First-principles data

| compound | space group | case | experiment | functional | remark | result |
|---|---|---|---|---|---|---|
| rhombohedral Co3Pt3Cu2 | R3m | - | - | DFT (PBE) | - | calculated Eg 0.00 eV |
| In2PCl | P-6m2 | - | - | HSE06@PBE | - | calculated Eg 1.19 eV |
| LaGe2 | P6/mmm | - | - | r2SCAN meta-GGA | - | lowest zone-centre optic mode frequency (negative when imaginary) -31.99 1/cm |
| tetragonal ordered Cd0.5Hg0.5Se | P-4m2 | - | - | DFT (PBEsol) | - | volume 28.6 Å³/atom |
| monoclinic CoPt5GeSi5 | Pm | - | - | DFT (PBE) | - | DOS within ~0.4 eV of EF 0.174 states/eV per atom |
| monoclinic ordered Cr2CoP2.75As0.25 | Pm | - | - | DFT (PBE) | - | lattice parameter a 5.296 angstrom; unit-cell edge length b 3.119 angstrom; cell parameter along the c axis 17.73 angstrom; lattice angle β of the conventional cell 90.20 deg |
| rhombohedral Hf3TaN4 | R-3m | - | - | rVV10 | - | DOS within ~0.2 eV of EF 0.349 states/eV per atom |
| Pb2BeSn2Te5 | P4mm | - | - | r2SCAN meta-GGA | - | ρ_calc 7.115 g/cm³; mean NN distance 2.973 angstrom; lattice parameter a 4.372 angstrom; cell parameter along the c axis 15.86 angstrom; average of the 6 shortest interatomic distances from the Be site 2.974 angstrom |
| monoclinic ordered Y3Sc0.5Al0.5N4 | C2/m | - | - | DFT (PBEsol) | - | ρ_calc 5.642 g/cm³; mean NN distance 2.337 angstrom; lattice parameter a 21.84 angstrom; unit-cell edge length b 3.340 angstrom; cell parameter along the c axis 5.816 angstrom; lattice angle β of the conventional cell 95.44 deg |
| trigonal In2GaP3 | P3m1 | - | - | DFT (PBEsol) | doubtful: it includes the strain energy of another functional's geometry | formation energy per atom -0.25 eV per atom |
| 3R-WS2 | - | - | optical gap 2.07 eV (3R) | GW (G0W0@PBEsol) | - | calculated Eg 1.29 eV |
| double perovskite Ba2CoMoO6 | - | +1% equibiaxial strain in (001) | - | r2SCAN meta-GGA | doubtful: the cells may differ in a second way, such as a distortion that only some of them made, so their differences needn't come from the stated change | calculated Eg 0.00 eV |
| trigonal In2AlAs2Sb | P3m1 | - | - | r2SCAN meta-GGA | without LO-TO splitting | ω_max(Γ) 318 1/cm |
| hexagonal Be5Hf | P6/mmm | - | - | r2SCAN meta-GGA | - | volume 10.1 Å³/atom |
| rhombohedral MgNiO2 | R-3m | - | - | DFT-LDA | - | maximum local spin moment 1.495 μB |
| hexagonal ScRe6Ge6 | P6/mmm | with the lattice vectors of ScMn6Ge6 | - | DFT (PBE) | - | DOS within ~0.4 eV of EF 0.650 states/eV per atom |
| L12 Ni3Fe | - | - | a = 3.552 Å (ordered Cu3Au type) | DFT (PBE) | - | lattice parameter a 3.541 angstrom; ρ_calc 8.672 g/cm³; mean NN distance 2.504 angstrom |
| tetragonal Co2GaSn | P4/mmm | P = 6 GPa | - | SevenNet-l3i5 (machine-learned potential) | doubtful: it relaxed to a cell whose proportions differ from the given one's by over 8% | volume 13.3 Å³/atom |
| Ti2SiGe | Immm | - | - | vdW-DF-cx | doubtful: it includes the strain energy of another functional's geometry | formation energy per atom -0.54 eV per atom |
| cubic ZrO2 | Fm-3m | - | band gap 5.8 eV (cubic fluorite, indirect) | HSE06@PBE | - | calculated Eg 5.32 eV |
| Ta2AlCN2 | Pm | - | - | WC | doubtful: it includes the strain energy of another functional's geometry | formation energy per atom -0.72 eV per atom |
| trigonal PbSi5 | P3m1 | [0001] axis strained uniaxially by -1.2% | - | DFT (PBEsol) | - | volume 22.6 Å³/atom |
| tetragonal WTeMo2O12 | P4 | -2.25% equibiaxial strain in (100) | - | GLLB-SC | - | calculated minimum direct energy gap 2.280 eV |
| SnBi2Te4 | - | sheet | - | PET-OMat-S (machine-learned potential) | - | average in-plane Young's modulus Y2D 58.53 N/m |